Computed values

## Na3IrCl6 in P-31c
hybrid DFT (HSE06) results
calculated minimum direct energy gap: 3.79 eV